DFT results

VTaNbC3 (C2) by LDA → N(E) within ~0.4 eV of EF 0.464 states/eV per atom
Sc2OS2 (Cmc21) by rVV10 → volume 16.7 Å³ per atom